{"compound": "rhombohedral HgNa3F6", "space_group": "R3", "method": "SevenNet-l3i5 (machine-learned potential)", "formation enthalpy [eV/atom]": -2.19}
{"compound": "monoclinic CaSr2BaS4", "space_group": "P2/m", "method": "PET-OMat-S (machine-learned potential)", "formation enthalpy [eV/atom]": -2.10}
{"compound": "tetragonal Y2MgGeN4", "space_group": "I-42m", "method": "RPA@r²SCAN", "formation enthalpy [eV/atom]": -0.99}
{"compound": "rhombohedral Ge3H12GaN", "space_group": "R3m", "method": "vdW-DF2", "formation enthalpy [eV/atom]": 0.13}
{"compound": "monoclinic BaAs3", "space_group": "C2/m", "method": "r2SCAN", "formation enthalpy [eV/atom]": -0.79}
{"compound": "cubic ZnMg3Si2", "space_group": "Pn-3m", "method": "LDA", "formation enthalpy [eV/atom]": -0.04}
{"compound": "monoclinic Hg4SSe3", "space_group": "Cm", "method": "PBEsol", "formation enthalpy [eV/atom]": -0.20}
{"compound": "ScAlSi2O7", "space_group": "C2", "method": "PBEsol", "formation enthalpy [eV/atom]": -3.08}
{"compound": "TeSe2", "space_group": "P41212", "method": "OFR2", "formation enthalpy [eV/atom]": 0.10}
{"compound": "orthorhombic AlGaInAs3", "space_group": "Pmm2", "method": "PET-OMat-S (machine-learned potential)", "formation enthalpy [eV/atom]": -0.33}
{"compound": "tetragonal WGe2 (tungsten digermanide)", "space_group": "I4/mmm", "method": "BEEF-vdW", "formation enthalpy [eV/atom]": 0.13}
{"compound": "Sr2ZrTiO6", "space_group": "C2/m", "method": "rMS-RPBEl", "formation enthalpy [eV/atom]": -3.09}